Computed values

| Compound | Space group | Theory | States at the Fermi level [per eV per atom] |
|---|---|---|---|
| V₂CrRh₉ | #123 | r²SCAN | 0.80 |
| AgMnO3 | P-1 | r2SCAN+U | 0.062 |
| Ba₂ZnBi₅ | #107 | r2SCAN+rVV10 | 0.43 |
| FrInTe | #63 | r2SCAN+rVV10 | 0.040 |
| HgTaS2 | R-3m | r2SCAN+rVV10 | 0.41 |
| Ca₃MgPd₃ | #63 | r²SCAN | 0.36 |
| HfRu₃Ga₂ | #164 | r²SCAN | 0.59 |
| Np₃As₄ | #220 | r²SCAN | 0.70 |